According to SCAN, Ni2PtCo [P4/mmm] has a density of states within about 0.2 eV of the Fermi level of 0.886 states/eV per atom, a mean Fermi velocity of 3.368 10⁵ m/s, a spin polarisation near the Fermi level of -71.24 % and a largest spin moment on one atom of 2.196 μB. According to OFR2, the platinum nickel selenide PtNiSe4 [P2/m, no. 10] (on the lattice of PtNiS4) has a density of states within about 0.2 eV of the Fermi level of 0.467 states/eV per atom. According to LAK, RhAuCu4 intermetallic [F-43m, no. 216] has a density of states within about 0.2 eV of the Fermi level of 0.413 states/eV per atom. At the AM05 level, In4SSe [C2/m] (+2% biaxial strain in the (001) plane) shows a density of states within about 0.2 eV of the Fermi level of 0.293 states/eV per atom. At the HSEsol level, AlZrZn2 intermetallic [Amm2, no. 38] shows a density of states within about 0.2 eV of the Fermi level of 0.440 states/eV per atom and a mean Fermi velocity of 5.291 10⁵ m/s. According to HSE06, Al3InN2As2 [P3m1, no. 156] (-0.5% biaxial strain in the (11-20) plane) has a density of states within about 0.2 eV of the Fermi level of 0.047 states/eV per atom. According to HSE06, Pd2Cu2InSn [I4mm] (+1.6% biaxial strain in the (110) plane) has a density of states within about 0.2 eV of the Fermi level of 0.290 states/eV per atom, an energy relative to the unstrained cell of 5.429 meV/atom and a mean in-plane stress, positive in tension of 2.946 GPa. According to r2SCAN, Cu6Ge2S [P-62m, no. 189] (on the lattice of Pd6Ge2S) has a density of states within about 0.2 eV of the Fermi level of 0.343 states/eV per atom.